[HSE06 hybrid DFT] 3C-SiC (space group F-43m, No. 216), Sc substitutional on Si (Sc_Si), ground-state structure at each charge state q (remark: not checked against measurements): change in formation energy at a hydrostatic volume change of -1.5% (charge 0) = 207 meV, change in formation energy at a hydrostatic volume change of +1.5% (charge 0) = -203 meV, change in formation energy at -2% biaxial strain in the (001) plane in the most favourable orientation (charge 0) = 326 meV, change in formation energy at +2% biaxial strain in the (001) plane in the most favourable orientation (charge 0) = -396 meV, change in formation energy at -1% strain under uniaxial stress along [110] in the most favourable orientation (charge 0) = 86 meV, change in formation energy at +1% strain under uniaxial stress along [110] in the most favourable orientation (charge 0) = -102 meV
[HSE06 hybrid DFT] HfZrO4 (space group Pc, No. 7), complex of a La substitutional on Zr and an Y substitutional on Hf (La_Zr–Y_Hf), ordered alloy, lowest-energy configuration for each charge state (remark: not checked against measurements): change in formation energy at a hydrostatic volume change of -1.5% (charge 0) = 427 meV, change in formation energy at a hydrostatic volume change of +1.5% (charge 0) = -415 meV, change in formation energy at -2% biaxial strain in the (001) plane (charge 0) = 635 meV, change in formation energy at +2% biaxial strain in the (001) plane (charge 0) = -587 meV, change in formation energy at -1% strain under uniaxial stress along [100] (charge 0) = 101 meV, change in formation energy at +1% strain under uniaxial stress along [100] (charge 0) = -96 meV
[HSE06 hybrid DFT] ZnO, complex of an Ag substitutional on Zn and a S substitutional on O (Ag_Zn–S_O), ground-state structure at each charge state q (remark: not checked against measurements): change in formation energy at a hydrostatic volume change of -1.5% (charge 0) = 243 meV, change in formation energy at a hydrostatic volume change of +1.5% (charge 0) = -236 meV, change in formation energy at -2% biaxial strain in the (001) plane (charge 0) = 494 meV, change in formation energy at +2% biaxial strain in the (001) plane (charge 0) = -503 meV, change in formation energy at -1% strain under uniaxial stress along [100] in the most favourable orientation (charge 0) = 67 meV, change in formation energy at +1% strain under uniaxial stress along [100] in the most favourable orientation (charge 0) = -75 meV
[HSE06 hybrid DFT] zinc-blende boron arsenide, Zn substitutional on B, global-minimum configuration found for each charge state (remark: not checked against measurements): change in formation energy at a hydrostatic volume change of -1.5% (charge -1, Fermi level at the valence band top) = 200 meV, change in formation energy at a hydrostatic volume change of +1.5% (charge -1, Fermi level at the valence band top) = -196 meV, change in formation energy at -2% biaxial strain in the (001) plane in the most favourable orientation (charge -1, Fermi level at the valence band top) = 292 meV, change in formation energy at +2% biaxial strain in the (001) plane in the most favourable orientation (charge -1, Fermi level at the valence band top) = -597 meV, change in formation energy at -1% strain under uniaxial stress along [110] in the most favourable orientation (charge -1, Fermi level at the valence band top) = 28 meV, change in formation energy at +1% strain under uniaxial stress along [110] in the most favourable orientation (charge -1, Fermi level at the valence band top) = -147 meV
[HSE06 hybrid DFT] α-quartz GeO2 (space group P3121, No. 152), complex of an Al substitutional on Ge and an Y substitutional on Ge (Al_Ge–Y_Ge), ground-state structure at each charge state q (remark: the supercell may bias an open shell's anisotropy; not checked against measurements): change in formation energy at a hydrostatic volume change of -1.5% (charge -1, Fermi level at the valence band top) = 97 meV, change in formation energy at a hydrostatic volume change of +1.5% (charge -1, Fermi level at the valence band top) = -103 meV, change in formation energy at -2% biaxial strain in the (001) plane (charge -1, Fermi level at the valence band top) = 177 meV, change in formation energy at +2% biaxial strain in the (001) plane (charge -1, Fermi level at the valence band top) = -248 meV, change in formation energy at -1% strain under uniaxial stress along [100] in the most favourable orientation (charge -1, Fermi level at the valence band top) = 8 meV, change in formation energy at +1% strain under uniaxial stress along [100] in the most favourable orientation (charge -1, Fermi level at the valence band top) = -75 meV
[HSE06 hybrid DFT] zincblende ZnS (space group F-43m, No. 216), Sn substitutional on Zn (Sn_Zn), ground-state structure at each charge state q (remark: not checked against measurements): change in formation energy at a hydrostatic volume change of -1.5% (charge +1, Fermi level at the valence band top) = 134 meV, change in formation energy at a hydrostatic volume change of +1.5% (charge +1, Fermi level at the valence band top) = -130 meV, change in formation energy at -2% biaxial strain in the (001) plane (charge +1, Fermi level at the valence band top) = 198 meV, change in formation energy at +2% biaxial strain in the (001) plane (charge +1, Fermi level at the valence band top) = -55 meV, change in formation energy at -1% strain under uniaxial stress along [110] (charge +1, Fermi level at the valence band top) = 76 meV, change in formation energy at +1% strain under uniaxial stress along [110] (charge +1, Fermi level at the valence band top) = -15 meV
[HSE06 hybrid DFT] beta-Ga2O3 (space group C2/m), Zn on Ga's site next to a vacancy of O, in its lowest form at each charge (remark: not checked against measurements): change in formation energy at a hydrostatic volume change of -1.5% (charge +1, Fermi level at the valence band top) = 72 meV, change in formation energy at a hydrostatic volume change of +1.5% (charge +1, Fermi level at the valence band top) = -78 meV, change in formation energy at -2% biaxial strain in the (001) plane (charge +1, Fermi level at the valence band top) = 95 meV, change in formation energy at +2% biaxial strain in the (001) plane (charge +1, Fermi level at the valence band top) = -43 meV, change in formation energy at -1% strain under uniaxial stress along [100] (charge +1, Fermi level at the valence band top) = -31 meV, change in formation energy at +1% strain under uniaxial stress along [100] (charge +1, Fermi level at the valence band top) = 29 meV
[HSE06 hybrid DFT] InP, complex of a Sn substitutional on In and H at an interstitial site (Sn_In–H_i), ground-state structure at each charge state q: change in formation energy at a hydrostatic volume change of -1.5% (charge 0) = 57 meV, change in formation energy at a hydrostatic volume change of +1.5% (charge 0) = -60 meV, change in formation energy at -2% biaxial strain in the (001) plane in the most favourable orientation (charge 0) = 63 meV, change in formation energy at +2% biaxial strain in the (001) plane in the most favourable orientation (charge 0) = -82 meV, change in formation energy at -1% strain under uniaxial stress along [110] in the most favourable orientation (charge 0) = -4 meV, change in formation energy at +1% strain under uniaxial stress along [110] in the most favourable orientation (charge 0) = -40 meV
[HSE06 hybrid DFT] GaN, complex of a Be substitutional on Ga and a Mn substitutional on Ga (Be_Ga–Mn_Ga), ground-state structure at each charge state q (remark: not checked against measurements): change in formation energy at a hydrostatic volume change of -1.5% (charge +1, Fermi level at the valence band top) = -142 meV, change in formation energy at a hydrostatic volume change of +1.5% (charge +1, Fermi level at the valence band top) = 127 meV, change in formation energy at -2% biaxial strain in the (001) plane (charge +1, Fermi level at the valence band top) = -374 meV, change in formation energy at +2% biaxial strain in the (001) plane (charge +1, Fermi level at the valence band top) = 444 meV, change in formation energy at -1% strain under uniaxial stress along [100] in the most favourable orientation (charge +1, Fermi level at the valence band top) = -26 meV, change in formation energy at +1% strain under uniaxial stress along [100] in the most favourable orientation (charge +1, Fermi level at the valence band top) = 86 meV
[HSE06 hybrid DFT] monoclinic ZrO2 (space group P21/c), Nb on Zr's site next to interstitial H, in its lowest form at each charge (remark: the supercell may bias an open shell's anisotropy; not checked against measurements): change in formation energy at a hydrostatic volume change of -1.5% (charge -1, Fermi level at the valence band top) = 10 meV, change in formation energy at a hydrostatic volume change of +1.5% (charge -1, Fermi level at the valence band top) = 13 meV, change in formation energy at -2% biaxial strain in the (001) plane (charge -1, Fermi level at the valence band top) = 272 meV, change in formation energy at +2% biaxial strain in the (001) plane (charge -1, Fermi level at the valence band top) = -183 meV, change in formation energy at -1% strain under uniaxial stress along [100] (charge -1, Fermi level at the valence band top) = 52 meV, change in formation energy at +1% strain under uniaxial stress along [100] (charge -1, Fermi level at the valence band top) = -54 meV
[HSE06 hybrid DFT] monoclinic HfO2 (space group P21/c, No. 14), complex of a C substitutional on O and a Ca substitutional on Hf (C_O–Ca_Hf), ground-state structure at each charge state q (remark: the pair may not be bound; the supercell may bias an open shell's anisotropy; not checked against measurements): change in formation energy at a hydrostatic volume change of -1.5% (charge -3, Fermi level at the valence band top) = 338 meV, change in formation energy at a hydrostatic volume change of +1.5% (charge -3, Fermi level at the valence band top) = -302 meV, change in formation energy at -2% biaxial strain in the (001) plane (charge -3, Fermi level at the valence band top) = 796 meV, change in formation energy at +2% biaxial strain in the (001) plane (charge -3, Fermi level at the valence band top) = -701 meV, change in formation energy at -1% strain under uniaxial stress along [100] (charge -3, Fermi level at the valence band top) = 196 meV, change in formation energy at +1% strain under uniaxial stress along [100] (charge -3, Fermi level at the valence band top) = -197 meV
[HSE06 hybrid DFT] hafnon (HfSiO4), complex of a P substitutional on Si and a Ti substitutional on Hf (P_Si–Ti_Hf), ground-state structure at each charge state q (remark: not checked against measurements): change in formation energy at a hydrostatic volume change of -1.5% (charge +1, Fermi level at the valence band top) = -192 meV, change in formation energy at a hydrostatic volume change of +1.5% (charge +1, Fermi level at the valence band top) = 181 meV, change in formation energy at -2% biaxial strain in the (001) plane (charge +1, Fermi level at the valence band top) = -420 meV, change in formation energy at +2% biaxial strain in the (001) plane (charge +1, Fermi level at the valence band top) = 286 meV, change in formation energy at -1% strain under uniaxial stress along [100] in the most favourable orientation (charge +1, Fermi level at the valence band top) = -94 meV, change in formation energy at +1% strain under uniaxial stress along [100] in the most favourable orientation (charge +1, Fermi level at the valence band top) = 75 meV
[HSE06 hybrid DFT] rhombohedral LaAlO3 (space group R-3c, No. 167), complex of a N substitutional on O and a N substitutional on O (N_O–N_O), ground-state structure at each charge state q (remark: rough, as the host's stress is far from linear; depends on the cell's size; not checked against measurements): change in formation energy at a hydrostatic volume change of -1.5% (charge +4, Fermi level at the valence band top) = 371 meV, change in formation energy at a hydrostatic volume change of +1.5% (charge +4, Fermi level at the valence band top) = -378 meV, change in formation energy at +2% biaxial strain in the (001) plane (charge +4, Fermi level at the valence band top) = -194 meV, change in formation energy at -1% strain under uniaxial stress along [100] in the most favourable orientation (charge +4, Fermi level at the valence band top) = 399 meV